Si–Si bond rupture in aqueous medium with OH⁻ as the etching species (silicon represented by the cluster Si(SiH3)(OH)F–SiH3), microsolvated by 3 extra waters, 1 mol/L etchant, associative route by ωB97M-V/SMD//B3LYP-D4 (remark: this method missed its lab check) → Eel(reactant complex) − Eel(separated reactants) -88.6 kJ mol⁻¹, TS1 electronic energy relative to infinitely separated reactants (Si-O bond forming, 2 H transfers) -45.9 kJ mol⁻¹, first-intermediate (adduct) electronic energy relative to the free reactants -99.7 kJ mol⁻¹, ΔE‡_elec (separated reactants → TS2, Si–Si bond rupture) -82.6 kJ mol⁻¹, electronic energy of the second intermediate (bond cleaved, new group on the central atom) relative to the separated reactants -94.1 kJ mol⁻¹, electronic energy ΔE of the third TS (transfer of H) measured from the isolated reactants -84.2 kJ mol⁻¹
HCl-induced Si–H bond breaking in the silicon model cluster SiH(SiH3)2–H in water, 3 more waters included explicitly, 1 mol dm⁻³ etchant with its components already associated, proceeds directly with no adduct by ωB97M-V/SMD//B3LYP-D4 (remark: this method missed its lab check) → Eel(reactant complex) − Eel(separated reactants) -19.7 kJ mol⁻¹, electronic energy of the transition state relative to the separated reactants (Si-Cl forms, Si-H breaks and 2 H transfers) 63.7 kJ/mol, Eel(product complex) − Eel(separated reactants) -42.3 kJ mol⁻¹
HF-induced Si–O bond scission in Si(OSiH3)2(CH3)–OSiH3 (low-k OSG cluster model) in water, microsolvated by 3 extra waters, 1 mol/L etchant, associative route by ωB97M-V/SMD//B3LYP-D4 (remark: this method missed its lab check) → Eel(reactant complex) − Eel(separated reactants) -21.9 kJ mol⁻¹, TS1 electronic energy relative to infinitely separated reactants (Si-F bond forming, 2 H transfers) 5.6 kJ mol⁻¹, electronic energy change on forming the intermediate adduct from the isolated reactants -0.9 kJ mol⁻¹, electronic energy of TS2 (Si-O bond cleavage and H transfer) relative to the separated reactants -0.1 kJ mol⁻¹, Eel(product complex) − Eel(separated reactants) -39.3 kJ mol⁻¹
aqueous cleavage of the Ge-F bond of [GeF5-F]²⁻ by OH⁻, dissociative mechanism, 3 additional explicit waters, etchant concentration 1 mol/L by ωB97M-V/SMD//B3LYP-D4 (remark: this method missed its lab check; continuum solvation is poor at so high a charge) → Eel(reactant complex) − Eel(separated reactants) -36.8 kJ mol⁻¹, electronic energy of the intermediate relative to the separated reactants (with the bond broken and nothing in its place) 75.1 kJ/mol, Eel(product complex) − Eel(separated reactants) -74.1 kJ mol⁻¹
the aqueous oxidation of the Si-H bond of SiH2(SiH3)-H (a cluster model of silicon) by HO2⁻, 3 further explicit waters, etchant at 1 mol/L, multistep oxidation by ωB97M-V/SMD//B3LYP-D4 (remark: this method missed its lab check) → Eel(reactant complex) − Eel(separated reactants) -24.0 kJ mol⁻¹, electronic energy of the first saddle point (Si–O bond formation) measured from the separated reactants -24.6 kJ mol⁻¹, electronic energy change on forming the intermediate adduct from the isolated reactants -31.4 kJ mol⁻¹, electronic energy of the second transition state relative to the separated reactants (H-O forms, Si-H breaks, O-O breaks and H transfer) 36.0 kJ/mol, Eel(product complex) − Eel(separated reactants) -469.6 kJ mol⁻¹
the aqueous cleavage of the Si-O bond of Si(OH)2-O in the ring Si(OH)2O(SiH2O)4 (a cluster model of SiO2) by HF, 3 further explicit waters, etchant at 1 mol/L, associative path by ωB97M-V/SMD//B3LYP-D4 (remark: this method missed its lab check) → Eel(reactant complex) − Eel(separated reactants) -38.4 kJ mol⁻¹, ΔE_elec of TS1 (Si–F formation, H transfer) vs. separated reactants -17.8 kJ mol⁻¹, electronic energy change on forming the intermediate adduct from the isolated reactants -39.7 kJ mol⁻¹, electronic energy of TS2 (Si-O bond cleavage and H transfer) relative to the separated reactants -17.6 kJ mol⁻¹, Eel(product complex) − Eel(separated reactants) -54.6 kJ mol⁻¹
cleavage of the Ge–H bond in the SiGe cluster model GeH(SiH3)(OH)-H by aqueous F⁻, microsolvated by 3 extra waters, 1 mol/L etchant, associative route by ωB97M-V/SMD//B3LYP-D4 (remark: this method missed its lab check) → Eel(reactant complex) − Eel(separated reactants) -39.5 kJ mol⁻¹, first-intermediate (adduct) electronic energy relative to the free reactants -26.8 kJ mol⁻¹, electronic energy of the second intermediate (bond cleaved, new group on the central atom) relative to the separated reactants 86.5 kJ mol⁻¹, electronic energy ΔE of the third TS (transfer of H) measured from the isolated reactants 99.1 kJ mol⁻¹, Eel(product complex) − Eel(separated reactants) -21.5 kJ mol⁻¹
aqueous oxidation of the Si-As bond of Si(OH)3-AsH2 (a cluster model of arsenic-doped silicon) by HO2⁻, 1 M etchant, +3 explicit H2O, multi-step oxidation by ωB97M-V/SMD//B3LYP-D4 (remark: this method missed its lab check) → Eel(reactant complex) − Eel(separated reactants) -78.7 kJ mol⁻¹, electronic energy of the first saddle point (Si–O bond formation) measured from the separated reactants -48.8 kJ mol⁻¹, electronic energy change on forming the intermediate adduct from the isolated reactants -71.8 kJ mol⁻¹, electronic energy of the second transition state relative to the separated reactants (As-O forms, Si-As breaks, O-O breaks and H transfer) -45.5 kJ/mol, Eel(product complex) − Eel(separated reactants) -471.8 kJ mol⁻¹
Ge–H oxidation reaction of GeH(GeH3)2-H (a model cluster for germanium) with the ClO⁻ ion in aqueous solution, extra explicit H2O: 3, etchant: 1 mol/L, mechanism: one-step oxidation by ωB97M-V/SMD//B3LYP-D4 (remark: this method missed its lab check) → Eel(reactant complex) − Eel(separated reactants) -25.8 kJ mol⁻¹, electronic energy of the transition state relative to the separated reactants (Ge-O forms, H-O forms, Ge-H breaks and O-Cl breaks) 66.2 kJ/mol, Eel(product complex) − Eel(separated reactants) -392.4 kJ mol⁻¹
oxidative attack of aqueous HO2⁻ on the Si–Ge bond of the SiH2(OH)–GeH3 cluster model of SiGe, 1 M etchant, +3 explicit H2O, multi-step oxidation by ωB97M-V/SMD//B3LYP-D4 (remark: this method missed its lab check) → Eel(reactant complex) − Eel(separated reactants) -67.7 kJ mol⁻¹, electronic energy of the first saddle point (Si–O bond formation) measured from the separated reactants -40.8 kJ mol⁻¹, electronic energy change on forming the intermediate adduct from the isolated reactants -67.8 kJ mol⁻¹, electronic energy of the second transition state relative to the separated reactants (Ge-O forms, Si-Ge breaks, O-O breaks and H transfer) -42.2 kJ/mol, Eel(product complex) − Eel(separated reactants) -524.3 kJ mol⁻¹
aqueous Ge(OH)3-F + HCl reaction (Ge-F cleavage), microsolvated by 3 additional H2O, c(preassociated etchant) = 1 mol/L, associative path by ωB97M-V/SMD//B3LYP-D4 (remark: this method missed its lab check) → Eel(reactant complex) − Eel(separated reactants) -49.5 kJ mol⁻¹, electronic energy of the first saddle point (Ge–Cl bond formation) measured from the separated reactants -45.2 kJ mol⁻¹, electronic energy change on forming the intermediate adduct from the isolated reactants -63.3 kJ mol⁻¹, electronic energy of TS2 (Ge-F bond cleavage and H transfer) relative to the separated reactants -28.4 kJ mol⁻¹, Eel(product complex) − Eel(separated reactants) -36.5 kJ mol⁻¹
the aqueous cleavage of the Si-N bond of Si(NH2)3-N(SiH3)2 (a cluster model of silicon nitride) by HF, 3 further explicit waters, etchant at 1 mol/L, associative path by ωB97M-V/SMD//B3LYP-D4 (remark: this method missed its lab check) → Eel(reactant complex) − Eel(separated reactants) -53.7 kJ mol⁻¹, electronic energy of the first saddle point (Si–F bond formation) measured from the separated reactants -52.7 kJ mol⁻¹, first-intermediate (adduct) electronic energy relative to the free reactants -107.8 kJ mol⁻¹, ΔE_elec of transition state TS2 (2-fold H transfer) vs. separated reactants -56.6 kJ mol⁻¹, electronic energy of the adduct intermediate IM2 with respect to the separated reactants -62.1 kJ mol⁻¹, Eel(TS3, Si–O forming) − Eel(separated reactants) -47.3 kJ mol⁻¹
H3PO4-facilitated water attack on cluster-modeled SiCN (Si(NH2)3-N(CH3)2) with Si-N bond rupture in an aqueous medium, microsolvated by 3 extra waters, 1 mol/L etchant, associative route by ωB97M-V/SMD//B3LYP-D4 (remark: this method missed its lab check) → Eel(reactant complex) − Eel(separated reactants) -106.7 kJ mol⁻¹, ΔE_elec of TS1 (Si–O formation, H transfer) vs. separated reactants -83.8 kJ mol⁻¹, first-intermediate (adduct) electronic energy relative to the free reactants -183.4 kJ mol⁻¹, ΔE_elec of transition state TS2 (2-fold H transfer) vs. separated reactants -147.5 kJ mol⁻¹, electronic energy of the adduct intermediate IM2 with respect to the separated reactants -173.1 kJ mol⁻¹, electronic energy of the third transition state relative to the separated reactants (Si-O forms and H transfer) -135.5 kJ/mol
the aqueous cleavage of the Si-C bond of Si(OH)3-CH2SiH3 (a cluster model of SiC or SiCO) by F⁻, 6 further explicit waters, etchant at 1 mol/L, associative path by ωB97M-V/SMD//B3LYP-D4 (remark: this method missed its lab check) → Eel(reactant complex) − Eel(separated reactants) -70.8 kJ mol⁻¹, electronic energy of the first saddle point (Si–F bond formation) measured from the separated reactants -26.6 kJ mol⁻¹, electronic energy change on forming the intermediate adduct from the isolated reactants -42.4 kJ mol⁻¹, electronic energy of TS2 (Si-C bond cleavage and H transfer) relative to the separated reactants 76.4 kJ mol⁻¹, Eel(product complex) − Eel(separated reactants) -121.9 kJ mol⁻¹
cleavage of the Si–Cl bond by water, assisted by HF, in the Si(SiH3)3–Cl cluster model of halogen-etched silicon in aqueous solution, microsolvated by 3 extra waters, 1 mol/L etchant, associative route by ωB97M-V/SMD//B3LYP-D4 (remark: this method missed its lab check) → Eel(reactant complex) − Eel(separated reactants) -31.7 kJ mol⁻¹, electronic energy change on forming the intermediate adduct from the isolated reactants -32.1 kJ mol⁻¹, electronic energy of TS2 (Si-Cl bond cleavage and H transfer) relative to the separated reactants -24.4 kJ mol⁻¹, Eel(product complex) − Eel(separated reactants) -41.9 kJ mol⁻¹
hydrolysis of the Ge-H bond of Ge(SiH3)2(OH)-H (SiGe cluster model) in water, direct pathway with no adduct intermediate, in pure water, 3 extra water molecules treated explicitly by ωB97M-V/SMD//B3LYP-D4 (remark: this method missed its lab check) → Eel(reactant complex) − Eel(separated reactants) -31.5 kJ mol⁻¹, electronic energy of the transition state relative to the separated reactants (Ge-O forms, Ge-H breaks and 2 H transfers) 132.4 kJ/mol, Eel(product complex) − Eel(separated reactants) -21.1 kJ mol⁻¹
aqueous Si(OSiH3)3-NHSiH3 + HF + H3O⁺ reaction (Si–N cleavage, silicon oxynitride cluster model), microsolvated by 3 additional H2O, c(preassociated etchant) = 1 mol/L, associative path by ωB97M-V/SMD//B3LYP-D4 (remark: this method missed its lab check) → Eel(reactant complex) − Eel(separated reactants) -41.9 kJ mol⁻¹, TS1 electronic energy relative to infinitely separated reactants (Si-F bond forming, 2 H transfers) -41.1 kJ mol⁻¹, electronic energy change on forming the intermediate adduct from the isolated reactants -93.4 kJ mol⁻¹, electronic energy ΔE of the second TS (rupture of the Si–N bond) measured from the separated reactants -69.2 kJ mol⁻¹, Eel(product complex) − Eel(separated reactants) -116.8 kJ mol⁻¹
aqueous-phase scission of the gallium–phosphorus bond in GaCl2(H2O)-PH2 (a molecular model for GaP) by HF, 3 additional explicit H₂O, etchant at 1 mol L⁻¹, path starting with binding of the new group at the metal center by ωB97M-V/SMD//B3LYP-D4 (remark: this method missed its lab check; includes the metal's uptake of water; the metal may hold too few waters) → Eel(reactant complex) − Eel(separated reactants) -49.0 kJ mol⁻¹, ΔE_elec of TS1 (Ga–F formation, H transfer) vs. separated reactants -22.9 kJ mol⁻¹, first-intermediate electronic energy (after the metal binds a new group other than water, before bond cleavage) referenced to the reactants at infinite separation -56.9 kJ mol⁻¹, electronic energy ΔE of the second TS (transfer of H) measured from the separated reactants -6.8 kJ mol⁻¹, relative electronic energy of intermediate 2 with the bond uncleaved and a new ligand other than water at the metal center (separated reactants = 0) -56.0 kJ mol⁻¹, electronic energy ΔE of the third TS (rupture of the Ga–P bond) measured from the isolated reactants -54.2 kJ mol⁻¹
oxidative attack of aqueous HO2⁻ on the Ge–Sn bond of the GeF3–SnH3 cluster model of GeSn, 3 further explicit waters, etchant at 1 mol/L by ωB97M-V/SMD//B3LYP-D4 (remark: this method missed its lab check) → Eel(reactant complex) − Eel(separated reactants) 5.2 kJ mol⁻¹, Eel(product complex) − Eel(separated reactants) -485.9 kJ mol⁻¹
GeH2(GeH3)–OH + HCl reaction in water (Ge–O cleavage, cluster model of Ge), microsolvated by 3 additional H2O, c(preassociated etchant) = 1 mol/L, associative path by ωB97M-V/SMD//B3LYP-D4 (remark: this method missed its lab check) → Eel(reactant complex) − Eel(separated reactants) -43.3 kJ mol⁻¹, TS1 electronic energy relative to infinitely separated reactants (Ge-Cl bond forming, 2 H transfers) -24.9 kJ mol⁻¹, electronic energy change on forming the intermediate adduct from the isolated reactants -58.5 kJ mol⁻¹, Eel(product complex) − Eel(separated reactants) -58.6 kJ mol⁻¹
aqueous cleavage of the Ta-O bond of TaO(OH)2-OTaO(OH)2 (a cluster model of Ta2O5) by oxalic acid, 3 further explicit waters, etchant at 1 mol/L by ωB97M-V/SMD//B3LYP-D4 (remark: this method missed its lab check; includes the metal's uptake of water; the metal may hold too few waters; forms with a further bridge, which can be much lower, were left out) → Eel(reactant complex) − Eel(separated reactants) -132.6 kJ mol⁻¹, Eel(product complex) − Eel(separated reactants) -175.2 kJ mol⁻¹
the aqueous cleavage of the Ge-O bond of GeH2(SiH3)-OH (a cluster model of SiGe) by OH⁻, 3 further explicit waters, etchant at 1 mol/L, associative path by ωB97M-V/SMD//B3LYP-D4 (remark: this method missed its lab check) → Eel(reactant complex) − Eel(separated reactants) -44.5 kJ mol⁻¹, ΔE_elec of TS1 (Ge–O formation, H transfer) vs. separated reactants -19.9 kJ mol⁻¹, electronic energy change on forming the intermediate adduct from the isolated reactants -38.7 kJ mol⁻¹, electronic energy of TS2 (Ge-O bond cleavage and H transfer) relative to the separated reactants -19.2 kJ mol⁻¹, Eel(product complex) − Eel(separated reactants) -43.9 kJ mol⁻¹
aqueous-phase scission of the silicon–oxygen bond in Si(OH)3-OSiH3 (a molecular model for SiO2) by HF, microsolvated by 3 extra waters, 1 mol/L etchant, associative route by ωB97M-V/SMD//B3LYP-D4 (remark: this method missed its lab check) → Eel(reactant complex) − Eel(separated reactants) -35.7 kJ mol⁻¹, TS1 electronic energy relative to infinitely separated reactants (Si-F bond forming, 2 H transfers) -8.3 kJ mol⁻¹, first-intermediate (adduct) electronic energy relative to the free reactants -34.2 kJ mol⁻¹, electronic energy ΔE of the second TS (transfer of H) measured from the separated reactants -23.9 kJ mol⁻¹, electronic energy of the adduct intermediate IM2 with respect to the separated reactants -29.1 kJ mol⁻¹, electronic energy ΔE of the third TS (rupture of the Si–O bond) measured from the isolated reactants -24.5 kJ mol⁻¹
the aqueous cleavage of the Si-O bond of SiF2-O in the ring SiF2O(SiH2O)4 (a cluster model of SiO2) by acid hydrolysis with H3O⁺, 3 further explicit waters, etchant at 1 mol/L, associative path by ωB97M-V/SMD//B3LYP-D4 (remark: this method missed its lab check; probably too high, as the hydronium must stay beside the bond) → Eel(reactant complex) − Eel(separated reactants) -30.3 kJ mol⁻¹, electronic energy of the first saddle point (Si–O bond formation) measured from the separated reactants -11.7 kJ mol⁻¹, first-intermediate (adduct) electronic energy relative to the free reactants -25.8 kJ mol⁻¹, electronic energy ΔE of the second TS (transfer of H) measured from the separated reactants 5.4 kJ mol⁻¹, electronic energy of the adduct intermediate IM2 with respect to the separated reactants 4.1 kJ mol⁻¹, electronic energy ΔE of the third TS (transfer of H) measured from the isolated reactants 12.0 kJ mol⁻¹
aqueous cleavage of the Si-N bond of Si(NHSiH3)2F-NHSiH3 (a cluster model of silicon nitride) by water (helped by NH4⁺), microsolvated by 3 extra waters, 1 mol/L etchant, associative route by ωB97M-V/SMD//B3LYP-D4 (remark: this method missed its lab check) → Eel(reactant complex) − Eel(separated reactants) -31.7 kJ mol⁻¹, electronic energy of the first saddle point (Si–O bond formation) measured from the separated reactants -14.0 kJ mol⁻¹, first-intermediate (adduct) electronic energy relative to the free reactants -28.7 kJ mol⁻¹, electronic energy ΔE of the second TS (transfer of H) measured from the separated reactants 9.8 kJ mol⁻¹, electronic energy of the adduct intermediate IM2 with respect to the separated reactants -7.2 kJ mol⁻¹, electronic energy of the adduct (third intermediate) referenced to the infinitely separated reactants -1.8 kJ mol⁻¹
the aqueous cleavage of the Si-H bond of Si(OSiH3)2(SiH3)-H (a cluster model of silicon's native oxide) by HF2⁻, 3 further explicit waters, etchant at 1 mol/L, associative path by ωB97M-V/SMD//B3LYP-D4 (remark: this method missed its lab check) → Eel(reactant complex) − Eel(separated reactants) -31.8 kJ mol⁻¹, ΔE_elec of TS1 (Si–O formation, H transfer) vs. separated reactants 18.0 kJ mol⁻¹, first-intermediate (adduct) electronic energy relative to the free reactants 6.9 kJ mol⁻¹, electronic energy of the second transition state relative to the separated reactants (Si-F forms, Si-O breaks and H transfer) 36.1 kJ/mol, electronic energy of the adduct intermediate IM2 with respect to the separated reactants -39.3 kJ mol⁻¹, electronic energy of the third transition state relative to the separated reactants (Si-H breaks and H transfer) 0.5 kJ/mol
aqueous-phase reaction of HF with Si(SiH3)F2-SiH3 (Si cluster model) that breaks the Si-Si bond, microsolvated by 4 extra waters, 1 mol/L etchant, associative route by ωB97M-V/SMD//B3LYP-D4 (remark: this method missed its lab check) → Eel(reactant complex) − Eel(separated reactants) -32.1 kJ mol⁻¹, ΔE_elec of TS1 (Si–F formation, H transfer) vs. separated reactants -31.6 kJ mol⁻¹, electronic energy change on forming the intermediate adduct from the isolated reactants -52.2 kJ mol⁻¹, electronic energy of the second transition state relative to the separated reactants (Si-Si breaks and 2 H transfers) 23.1 kJ/mol, Eel(product complex) − Eel(separated reactants) -166.0 kJ mol⁻¹
the aqueous cleavage of the Si-O bond of Si(OSiH3)2(OH)-OSiH3 (a cluster model of SiO2) by NH3, 3 further explicit waters, etchant at 1 mol/L, associative path by ωB97M-V/SMD//B3LYP-D4 (remark: this method missed its lab check) → Eel(reactant complex) − Eel(separated reactants) -54.1 kJ mol⁻¹, electronic energy of the first saddle point (Si–N bond formation) measured from the separated reactants -14.6 kJ mol⁻¹, first-intermediate (adduct) electronic energy relative to the free reactants -42.2 kJ mol⁻¹, electronic energy of transition state 2, where the silicon–oxygen bond forms, relative to infinitely separated reactants -7.6 kJ mol⁻¹, electronic energy of the adduct intermediate IM2 with respect to the separated reactants -16.8 kJ mol⁻¹, E(TS3) − E(separated reactants) for the step with 2 H transfers 24.2 kJ mol⁻¹
the aqueous cleavage of the Si-Cl bond of Si(OSiH3)3-Cl (a cluster model of SiO2 with leftover Cl) by OH⁻, 3 further explicit waters, etchant at 1 mol/L, direct path with no adduct by ωB97M-V/SMD//B3LYP-D4 (remark: this method missed its lab check) → Eel(reactant complex) − Eel(separated reactants) -29.4 kJ mol⁻¹, electronic energy of the transition state relative to the separated reactants (Si-O forms and Si-Cl breaks) -37.6 kJ/mol, Eel(product complex) − Eel(separated reactants) -186.9 kJ mol⁻¹
reaction of HF2⁻ with GeH(GeH3)2-H (a germanium cluster model) in water that breaks the Ge–H bond, with 2 extra water molecules treated explicitly, 1 mol L⁻¹ etchant, direct pathway involving no adduct by ωB97M-V/SMD//B3LYP-D4 (remark: this method missed its lab check) → Eel(reactant complex) − Eel(separated reactants) -19.8 kJ mol⁻¹, electronic energy of the transition state relative to the separated reactants (Ge-F forms, Ge-H breaks and H transfer) 91.4 kJ/mol, Eel(product complex) − Eel(separated reactants) -10.5 kJ mol⁻¹
aqueous oxidation of the Si-Si bond of Si(SiH3)(CH3)(OH)-SiH3 (a cluster model of silicon with carbon) by HO2⁻, 1 M etchant, +3 explicit H2O, multi-step oxidation by ωB97M-V/SMD//B3LYP-D4 (remark: this method missed its lab check) → Eel(reactant complex) − Eel(separated reactants) -64.4 kJ mol⁻¹, electronic energy of the first saddle point (Si–O bond formation) measured from the separated reactants -36.0 kJ mol⁻¹, electronic energy change on forming the intermediate adduct from the isolated reactants -51.9 kJ mol⁻¹, electronic energy of the second transition state relative to the separated reactants (Si-O forms, Si-Si breaks, O-O breaks and H transfer) -39.1 kJ/mol, Eel(product complex) − Eel(separated reactants) -600.5 kJ mol⁻¹
aqueous-phase scission of the indium–nitrogen bond in In(OH)2(H2O)-NHIn(OH)2(H2O) (a molecular model for InN) by HCl, reactants plus 3 explicit H2O, preformed etchant complex conc. 1 M, incoming group attaches to the metal first by ωB97M-V/SMD//B3LYP-D4 (remark: this method missed its lab check; includes the metal's uptake of water; the metal may hold too few waters; forms with a further bridge, which can be much lower, were left out) → Eel(reactant complex) − Eel(separated reactants) -155.3 kJ mol⁻¹, electronic energy change from separated reactants to the intermediate in which the metal has gained a ligand other than water and the bond is still intact -176.3 kJ mol⁻¹, electronic energy ΔE of the second TS (rupture of the In–N bond) measured from the separated reactants -111.6 kJ mol⁻¹, Eel(product complex) − Eel(separated reactants) -170.8 kJ mol⁻¹